Computed values

r2SCAN gives La2Pt6GeB in I4mm a worst-axis ρ0λ of 25.2 ×10⁻¹⁶ Ω m².
r2SCAN gives SrGe in Cmcm a worst-axis ρ0λ of 78.1 ×10⁻¹⁶ Ω m².
r²SCAN+rVV10 predicts that Ta₉NbSeS₃ in P4mm has a worst-axis ρ0λ of 54.8 ×10⁻¹⁶ Ω m².
r2SCAN predicts that Ca₂CuAs₂ in C2/m has a worst-axis ρ0λ of 433 ×10⁻¹⁶ Ω m².
r2SCAN predicts that V2Mo4Ga3C3 in C2/c has a worst-axis ρ0λ of 34.0 ×10⁻¹⁶ Ω m².
r2SCAN gives Sr₂Pd₄BiSb₃ in P-4m2 a worst-axis ρ0λ of 43.9 ×10⁻¹⁶ Ω m².
r2SCAN predicts that Ca2Au3Ga in Pmm2 has a worst-axis ρ0λ of 22.7 ×10⁻¹⁶ Ω m².
r2SCAN gives La₂AuSn₈ in P4/mmm a worst-axis ρ0λ of 17.3 ×10⁻¹⁶ Ω m².
r2SCAN gives CoRuIr2 in I4/mmm a worst-axis ρ0λ of 6.46 ×10⁻¹⁶ Ω m² and a degree of spin polarization of the current of -12 %.
r2SCAN predicts that Ni9Ga2Ge in P4/mmm has a worst-axis ρ0λ of 22.4 ×10⁻¹⁶ Ω m² and a degree of spin polarization of the current of 7 %.
r2SCAN gives Ca₃Ga₅Al₆ in Pmmn a worst-axis ρ0λ of 75.1 ×10⁻¹⁶ Ω m².
r2SCAN predicts that PtAu₂Sn₈ in C2/m has a worst-axis ρ0λ of 18.6 ×10⁻¹⁶ Ω m².
r2SCAN predicts that CaYAg₃ in Cmcm has a worst-axis ρ0λ of 19.2 ×10⁻¹⁶ Ω m².
r2SCAN predicts that AgIn₆Sn in P-1 has a worst-axis ρ0λ of 15.5 ×10⁻¹⁶ Ω m².
r2SCAN gives CoNi2 in C2/m a worst-axis ρ0λ of 8.43 ×10⁻¹⁶ Ω m² and a degree of spin polarization of the current of 59 %.
r2SCAN predicts that La₃Ni₂Pd₂Ge₄ in Immm has a worst-axis ρ0λ of 34.0 ×10⁻¹⁶ Ω m².